CdI2-type SnSe2 was studied in PET-OMat-S+D3(BJ) (machine-learned potential) (remark: without LO-TO splitting), where its ω_max(Γ) equals 246 cm^-1. monoclinic CsRbLi2BrCl3 [Cm, #8] was studied in DFT-HSE06, where its ΔE_f equals -1.97 eV per atom. Within DFT-HSE06, Ti2SbS [R3m] is found to have a calculated bandgap of 0.00 eV. Within PET-OMat-S+D3(BJ) (machine-learned potential), rhombohedral Li2HfCl6 [R-3, #148] is found to have a bulk modulus of 19 GPa. cubic double perovskite Pb2ScNbO6 was studied in DFT-PBEsol (remark: without LO-TO splitting), where its ω_max(Γ) equals 830 cm^-1. orthorhombic La2Cu4Zn2GaSn [C222, #21] was studied in PET-MAD-S 1.6 (machine-learned potential), where its arithmetic mean of the Voigt and Reuss shear moduli equals 30.68 GPa, its Young's modulus E in the Hill approximation equals 82.56 GPa, its VRH Poisson's ratio equals 0.345, its longitudinal sound velocity v_l (polycrystalline) equals 4.145 km s⁻¹, its polycrystalline shear wave velocity equals 2.015 km s⁻¹ and its Θ_D (elastic) equals 253.9 K. orthorhombic La2CuC [Immm, #71] was studied in optB88-vdW, where its ΔE_f equals -0.10 eV per atom. YSeF [P4/nmm] was studied in mBEEF, where its harmonic mean of the directional hole effective masses equals 0.491 m_0. Within DFT-r2SCAN, orthorhombic Zr3SiSe [Cmcm, #63] (+1.6% equibiaxial strain in (001)) is found to have a unit cell dimension a of 3.727 angstrom, a b of 12.64 angstrom, a cell parameter along the c axis of 8.982 angstrom, a crystal density of 5.975 g/cm³, a ⟨d_NN⟩ of 2.654 angstrom and a minimum first-shell coordination distance d_min of Zr of 2.531 angstrom. tetragonal Ca8Cu3Ag [P422, #89] was studied in DFT-PBEsol (remark: without LO-TO splitting), where its ω_max(Γ) equals 196 cm^-1. SrIn2Ag3 [P6/mmm] was studied in DFT-r2SCAN, where its ΔE_f equals -0.26 eV per atom. Within DFT-PBEsol, cubic ordered Ba0.25Sr0.75O [Pm-3m, #221] ((001) biaxial strain, ε_∥ = +2%, ε_⊥ = 0) is found to have a lowest ω_opt(Γ) (< 0 if imaginary) of 59.80 cm^-1.